First-principles data

According to r²SCAN+rVV10//rev-vdW-DF2, RuF3 adsorbed on Al/Ru-terminated RuAl(110) (remark: the same calculation in rev-vdW-DF2 missed its lab check on binding energies; the slab's lower magnetic state isn't used) has a harmonic free energy of adsorption at 10 Pa (200 °C) of -3.70 eV, a harmonic free energy of adsorption at 10 Pa (300 °C) of -3.39 eV and a harmonic free energy of adsorption at 10 Pa (400 °C) of -3.09 eV.
At the optB88-vdW//rev-vdW-DF2 level, AlCl2I on the (001) face of Al/Cu-terminated η2-CuAl in the b < c < a setting (remark: the same calculation in rev-vdW-DF2 missed its lab check on binding energies) shows a harmonic free energy of adsorption at 10 Pa (200 °C) of -1.02 eV, a harmonic free energy of adsorption at 10 Pa (300 °C) of -0.75 eV and a harmonic free energy of adsorption at 10 Pa (400 °C) of -0.48 eV.